DFT results

Formula  Space group  Case  Method  Remark  Result
single Rh atom on unsupported 1H-phase TaS2 monolayer with one Ta atom removed  -  -  RPBE on rev-vdW-DF2 geometries  not checked against measurements; a trap on the path costs more to leave; leaving the opening costs more  out-of-plane migration barrier through the layer from the landing site 0.06 eV
Al + Ru system (two neutral atoms in free space)  -  pair potential normalized to the Coulomb repulsion of the bare nuclei, lowest electronic state obtained  scalar-relativistic r²SCAN  not checked against measurements  screening function at r = 0.5 Å 0.0663; screening function at r = 0.6 Å 0.0450; screening function at r = 0.7 Å 0.0320; screening function at r = 0.8 Å 0.0230; screening function at r = 0.9 Å 0.0165; screening function at r = 1 Å 0.0115
ZnO (wurtzite), Mg content 16.7% of cation sites  -  (0001) film, +1% epitaxial strain, one Zn40Mg8O48 SQS supercell  r²SCAN+rVV10  -  effective coordination number around Zn 4.0; average bond distance of Zn to its bonded neighbors 1.975 Å; effective coordination number around Mg 4.0; average bond distance of Mg to its bonded neighbors 1.967 Å; effective coordination number around O 4.0; average bond distance of O to its bonded neighbors 1.974 Å
SiGe (F-43m) with In replacing 3.7% of the Si atoms (8.7×10²⁰ cm⁻³)  -  chemically ordered alloy, periodic neutral impurities, r2SCAN lattice of the undoped host, spin-orbit coupling neglected  LAK on r²SCAN geometries  not checked against measurements; the mass is rough, as the band is strongly mixed  doped-to-undoped band velocity ratio at the Fermi surface, corrected for supercell band folding 0.96
Y + Mo system (two neutral atoms in free space)  -  for the lowest-energy unrestricted determinant found  scalar-relativistic r²SCAN  -  S² expectation value at an internuclear distance of 0.3 Å 0.75; S² expectation value at an internuclear distance of 0.35 Å 1.76; S² expectation value at an internuclear distance of 0.4 Å 0.75; S² expectation value at an internuclear distance of 0.45 Å 0.75; S² expectation value at an internuclear distance of 0.5 Å 0.75; S² expectation value at an internuclear distance of 0.6 Å 0.75
Si–N scission by OH⁻(aq) at Si(OH)2-NH in cyclo-Si(OH)2NH(SiH2NH) (Si3N4 cluster model)  -  with 3 extra explicit water molecules and 1 M etchant, via an associative route  ωB97M-V/C-PCM//B3LYP-D4  this method missed its lab check; in ωB97M-V/SMD it lies below a neighboring minimum, so is no barrier from that side  Gibbs energy change from the separated reactants to transition state 2 (Si–N bond scission accompanied by 2 hydrogen transfers) at 25 °C -8.3 kJ/mol
Lu-Ru compound LuRu  Pm-3m, cubic  -  r2SCAN  not checked against measurements  EPC constant λ 0.361; transport electron-phonon coupling constant λ_tr 0.337; ω_log 12.9 meV
reaction Ir(Me-amd)(CO)* → Ir(CO)* + Me-amd* on Si-terminated IrSi(011) (axes b < a < c)  -  Me-amd: N,N'-dimethylacetamidinate  harmonic transition-state theory on optB88-vdW//rev-vdW-DF2  the same calculation in rev-vdW-DF2 missed its lab check on barriers  200 °C forward rate constant, log10(k/s⁻¹) 7.0; 300 °C forward rate constant, log10(k/s⁻¹) 7.9; 400 °C forward rate constant, log10(k/s⁻¹) 8.6; log10 of the reverse rate constant in s⁻¹ at 300 °C, per site at unit coverages 7.6
aqueous cleavage of the Si-H bond of Si(SiH3)(PH2)(OH)-H (a cluster model of silicon with phosphorus) by F⁻  -  with 3 extra explicit water molecules and 1 M etchant, via an associative route  r²SCAN-D4/SMD//B3LYP-D4  this method missed its lab check  Gibbs free energy of the reactant complex relative to the separated reactants at 25 °C 12.5 kJ/mol; Gibbs free energy of the first transition state (Si-F bond formation) relative to the separated reactants at 25 °C 38.3 kJ/mol; ΔG for forming the first intermediate, an adduct, from the separate reactants at 25 °C 22.5 kJ/mol; Gibbs free energy of the second intermediate (bond cleaved, new group on the central atom) relative to the separated reactants at 25 °C 67.1 kJ/mol; Gibbs energy ΔG of transition state 3 (involving 2 hydrogen transfers) at 25 °C referenced to the reactants at infinite separation 59.4 kJ/mol; Gibbs free energy of the product complex relative to the separated reactants at 25 °C -58.3 kJ/mol
reactant complex for the gas-phase reaction of Si(CH3)3(OCH3) with Si(OH)2(OSiH3)2 to give Si(CH3)3(OSi(OH)(OSiH3)2) and CH3OH  -  singlet; second reactant: a molecular model of a geminal silanol; surface modeled: silica  ωB97X-D3(BJ)  -  entropy relative to the separated reactants at 298 K and 1 bar -187.3 J/(mol K); q_Hirshfeld (first reactant fragment) 0.12 e
the gas-phase dissociative electron attachment e⁻ + NiF → Ni⁻ + F  -  -  PBE0-D3(BJ)//ωB97X-D3(BJ)  not checked against measurements  0 K thermochemical threshold energy 3.14 eV
zinc telluride (ZnTe)  F-43m, cubic  Ni_Zn  r²SCAN+rVV10 with HSE06 band edges  this method missed its lab check  most positive stable charge state 0.00 e